Computed values

SbBP2 (P3m1, no. 156), under 3 GPa pressure / rev-vdW-DF2 / relative volume variation: -8.348 %
GeSi5 (I-4m2, no. 119), under 4 GPa pressure / GGA-PBEsol / relative volume variation: -3.999 %
GeGa2S4 (R-3m, no. 166), under 4 GPa pressure / rev-vdW-DF2 / relative volume variation: -6.886 %
PtCo3SiS2 (R-3m), at 20 GPa / GGA-PBEsol / relative volume variation: -10.49 %
YPb2TaO6 (P4/mmm, no. 123), under 4 GPa pressure / GGA-PBE / relative volume variation: -2.639 %
GeSi3O8 (P3, no. 143), under 6 GPa pressure / r²SCAN / relative volume variation: -11.21 %
Bi2O3 (P-3m1, no. 164), under 1.5 GPa pressure / GGA-PBE / relative volume variation: -1.287 %
Ti8Mo4CN3 (P-3m1, no. 164), under 4 GPa pressure / r²SCAN / relative volume variation: -1.885 %
AuBiZr2O6 (P4/mmm), at 1.5 GPa / GGA-PBEsol / relative volume variation: -0.876 %
Cd3F2Br4 (I4/mmm), at 4.5 GPa / GGA-PBE / relative volume variation: -11.94 %
HfNb4N5 (I4/mmm, no. 139), under 6 GPa pressure / GGA-PBE / relative volume variation: -1.978 %
CoNi7Si4 (P-3m1, no. 164), under 20 GPa pressure / GGA-PBE / relative volume variation: -7.782 %
delafossite ScCuO2 (R-3m, no. 166), under 3 GPa pressure / GGA-PBEsol / relative volume variation: -2.025 %
TaP (P63/mmc, no. 194), under 2.5 GPa pressure / GGA-PBE / relative volume variation: -1.237 %
Ru2CoNiSi8 (R3m, no. 160), under 12 GPa pressure / GGA-PBE / relative volume variation: -6.123 %
La2ScAlO6 (P4/mmm, no. 123), under 6 GPa pressure / GGA-PBE / relative volume variation: -3.172 %
InGaN2 (P3m1), at 8 GPa / GGA-PBE / relative volume variation: -4.947 %
Ge2SnMgO4 (P4mm, no. 99), under 3 GPa pressure / rVV10 / relative volume variation: -8.200 %
Al8NAs4Sb3 (P3m1, no. 156), under 0.5 GPa pressure / GGA-PBEsol / relative volume variation: -0.741 %
CuO (P63/mmc), at 3 GPa / PBE+D3(BJ) / relative volume variation: -6.263 %
PtNi5Al2 (R-3m, no. 166), under 6 GPa pressure / GGA-PBE / relative volume variation: -2.984 %
KLiH2S2 (P-4m2, no. 115), under 8 GPa pressure / GGA-PBEsol / relative volume variation: -25.96 %
tetragonal BiOCl, under 4 GPa pressure / PBE+D3(BJ) / relative volume variation: -5.567 %
W2SeTe3 (P3m1, no. 156), under 1.5 GPa pressure / PBE+D3(BJ) / relative volume variation: -2.737 %
Ni6Ge2P (P-62m, no. 189), under 6 GPa pressure / GGA-PBEsol / relative volume variation: -2.766 %
alpha-quartz SiO2 (P3121, no. 152), under 5 GPa pressure / GGA-PBE / relative volume variation: -10.94 %
Cu3Mg2CdSb4 (P-42m), at 8 GPa / GGA-PBEsol / relative volume variation: -10.17 %
HfZrSi2O8 (I-4m2, no. 119), under 12 GPa pressure / GGA-PBEsol / relative volume variation: -4.691 %
Ta2Nb5VN8 (P3m1, no. 156), under 12 GPa pressure / r²SCAN / relative volume variation: -4.553 %
Ag2Li3F5 (I4/mmm, no. 139), under 4.5 GPa pressure / GGA-PBEsol / relative volume variation: -5.364 %
LaVO2S (P4/mmm, no. 123), under 4 GPa pressure / GGA-PBEsol / relative volume variation: -3.200 %
PbSiCSn (P3m1, no. 156), under 2 GPa pressure / rev-vdW-DF2 / relative volume variation: -3.067 %